First-principles data

formula; symmetry; method; DOS within ~0.4 eV of EF [states/eV per atom]
V₆AsP; Pm3̄; optB88-vdW; 0.807